orthorhombic perovskite potassium niobate, (010) face by r²SCAN+rVV10 → surface energy 1.20 J/m²
Ag2CdZn3In2S8 in P1, no. 1, (001) face by DFT-r2SCAN → surface energy 0.43 J/m²
In3GaP4 in P-43m, no. 215, (311) face by r²SCAN+rVV10 → surface energy 0.70 J/m²
TaMo3 in Immm, (103) surface by DFT-r2SCAN → surface energy 3.33 J/m²
Cu2ZnSnTe2Se2 in P1, no. 1, (-111) face by r²SCAN+rVV10 (remark: may be polar) → surface energy 0.53 J/m²
In4SbTe3 in Pm-3m, no. 221, (100) face by r²SCAN+rVV10 → surface energy 0.40 J/m²
Ca2NdTaO6 in P2_1, no. 4, (10-1) face by DFT-r2SCAN → surface energy 1.31 J/m²
ScFe3Si2 in P6/mmm, (30-31) surface by DFT-r2SCAN → surface energy 2.16 J/m²
Hf2Co in I4/mcm, no. 140, (101) face by DFT-r2SCAN → surface energy 2.08 J/m²
Li5Ga6 in Cmmm, (061) surface by DFT-r2SCAN → surface energy 0.63 J/m²
hexagonal Fe7C3, (10-12) face by DFT-r2SCAN → surface energy 2.05 J/m²
V12CrSi3 in Pmmm, no. 47, (010) face by DFT-r2SCAN → surface energy 2.58 J/m²
CsLaZnTe3 in Cmcm, no. 63, (010) face by r²SCAN+rVV10 → surface energy 0.28 J/m²
wurtz-stannite Ag2HgGeS4 in Pmn21, (120) surface by r²SCAN+rVV10 (remark: perhaps lowered by a distortion) → surface energy 0.33 J/m²
NaTl2MoF6 in Fm-3m, (111) surface by r²SCAN+U → surface energy 0.41 J/m²
CuNbO3 in C2/m, no. 12, (110) face by DFT-r2SCAN → surface energy 0.59 J/m²